Q: What does r2SCAN meta-GGA give for oxygen vacancy with 2 incorporated fluorine atoms near the interface of monoclinic HfO$_2$(001) on amorphous SiO$_2$ (2.0 Å from interface 1 on the amorphous SiO$_2$ side) (remark: one site in one model; not checked against measurements)?
A: The binding energy (positive if bound) relative to 2 separate atoms of interstitial F 4.7 Å into the amorphous SiO2 (Fermi level at the VBM of monoclinic HfO2) is 4.71 eV and the binding energy (positive if bound) relative to 2 separate atoms of interstitial F 4.7 Å into the amorphous SiO2 (Fermi level at mid-gap of monoclinic HfO2) is 4.71 eV.